compound, system, method, remark, soft phonon frequency for polarization along a [cm^-1], soft-mode frequency ωs in the b direction [cm^-1], soft-mode frequency ωs in the c direction [cm^-1], soft-mode fraction of the ionic dielectric constant along a, soft-mode share of the b-axis lattice permittivity, soft-mode fraction of the ionic dielectric constant along c
perovskite NaTaO3, "(110) film at -2% biaxial strain, space group Pnma, pseudocubic axes a ≤ b", LDA, the same calculation in r2SCAN+rVV10 missed its lab check; r2SCAN+rVV10 missed a lab check of how strain shifts anatase's soft mode; the soft mode is very sensitive to the pseudopotentials, 101, 101, 155, 0.55, 0.55, 0.81
rock-salt SrO with 1 Be for Sr in 16 formula units, "stress-free, space group R3m, pseudocubic axes a ≤ b ≤ c", r2SCAN+rVV10, this method missed its lab check, 218, 218, 218, 0.31, 0.31, 0.31
"rock-salt MgO:Y with 4 Y substituting for Mg and 2 Mg vacancies, 16 formula units", "most favorable arrangement found, cell and ions relaxed, space group C2, referred to pseudo-cubic axes a ≤ b ≤ c", LDA, the same calculation in r2SCAN+rVV10 missed its lab check, 279, 100, 100, 0.12, 0.15, 0.15
Ruddlesden-Popper Sr4Hf3O10, "(001) film at -2% biaxial strain, space group P21/c, the ideal Ruddlesden-Popper cell's axes a ≤ b", r2SCAN+rVV10, this method missed its lab check; the Ruddlesden-Popper cell can't hold tilts that may lower it; r2SCAN+rVV10 missed a lab check of how strain shifts anatase's soft mode, 111, 111, 258, 0.14, 0.14, 0.51
perovskite BaZrO3 with 2 Na for Ba and 1 O vacancy in 8 formula units, "lowest arrangement found, stress-free, space group Pmm2, pseudocubic axes a ≤ b ≤ c", PBEsol, "the same calculation in r2SCAN+rVV10 missed its lab check; the cell is polar, so this may be a frozen ferroelectric's response", 79, 36, 87, 0.14, 0.28, 0.33